Calculated properties

## tetragonal perovskite barium titanium oxide, barium-site calcium, 1 out of 8
PET-OMat-S (machine-learned potential) results
substitution energy: 0.02 eV

## NaHf2ZrO6 [Cm]
DFT (r2SCAN) results
volume: 12.6 Å³ per atom

## La2Rh3ZnP4 [P-4m2, No. 115], neutral rhodium vacancy (5-fold site), 30-atom host supercell
optB88-vdW results
density of states within about 0.4 eV of the Fermi level: 0.379 states/eV per atom

## BaIrPtGa2 [P4/nmm, No. 129], neutral gallium-on-iridium antisite defect, 30-atom supercell, referenced to the pure elements
r2SCAN+SOC results
remark: doubtful: it includes the strain energy of another functional's geometry
formation energy: 0.62 eV

## Sc2ZrN2 [R-3m, No. 166], (11-20)-oriented surface, thickness t = 11.2 Å
BEEF-vdW results
work function: 3.26 eV

## ScTaC2 [Pmmn, No. 59], carbon-site boron (next to 2 Sc and 4 Ta), with 25% boron
WC results
density of states within about 0.4 eV of the Fermi level: 0.284 states/eV per atom

## Ru2O5 [C2/c, No. 15]
mBEEF results
density of states within about 0.4 eV of the Fermi level: 0.615 states/eV per atom

## Li2PbGeSe4 [I-42m, No. 121]
GW (G₀W₀@r2SCAN) results
computed smallest direct gap: 2.325 eV

## double perovskite Ca2FeOsO6 [P21/c], (010) surface, 11.0 Å film
SOGGA results
remark: doubtful
largest spin moment on one atom: 3.554 μB

## La2Sb [P4/nmm, No. 129], (001)-oriented surface, thickness t = 9.0 Å
DFT (r2SCAN) results
work function: 2.02 eV

## half-Heusler ZrRuSb, antimony-site lead, with 25% lead
HSEsol results
density of states within about 0.4 eV of the Fermi level: 0.945 states/eV per atom

## Mg2Au9Ag [P4/mmm], neutral Ag vacancy, 48-atom cell, from the pure elements
DFT (PBEsol) results
formation energy: 0.64 eV